Calculations on Bi2RuFeO6 in No. 12 (3 GPa) with HSE yield a theoretical bandgap energy of 0.00 eV.

With HSE, we obtain for AgBiO2 in No. 15 (same cell size and shape as NaBiO2) a theoretical bandgap energy of 1.64 eV.

With r2SCAN+rVV10, we obtain for Ga3N2Sb in No. 156 a theoretical bandgap energy of 0.00 eV.

With HSE, we obtain for PbSi5C6 in P3m1 (-3.6% biaxial strain in the (0001) plane) a theoretical bandgap energy of 0.19 eV.

Calculations on GaInAsBi in No. 156 (biaxially strained by +1% in the (11-20) plane) with GGA-PBEsol yield a theoretical bandgap energy of 0.00 eV.

With GGA-PBEsol, we obtain for Mn2Pd3Ni3 in No. 115 a theoretical bandgap energy of 0.00 eV.

With GGA-PBE, we obtain for Ag3NbS4 in No. 215 a theoretical bandgap energy of 1.66 eV.

With GGA-PBE, we obtain for Ga2Al4AsPSb4 in No. 156 (remark: doubtful: the gap is so narrow that the bands may be crossed or inverted) a theoretical bandgap energy of 0.08 eV.

Calculations on ReZn in No. 221 (same cell size and shape as MnZn) with GGA-PBE yield a theoretical bandgap energy of 0.00 eV.

Calculations on a sheet of ZnHgBr4 (+3.6% biaxial strain in its plane) with HSE06@PBE yield a theoretical bandgap energy of 3.19 eV.

Measurements on SnO2 (P42/mnm) find a band gap of 3.5 eV (n-type electrode). Calculations on fluorite-type SnO2 with GGA-PBE (remark: doubtful: the gap is so narrow that the bands may be crossed or inverted) yield a theoretical bandgap energy of 0.14 eV.

Calculations on Hf3Al3C5 in No. 194 (biaxially strained by +1% in the (10-10) plane) with r²SCAN yield a theoretical bandgap energy of 0.00 eV.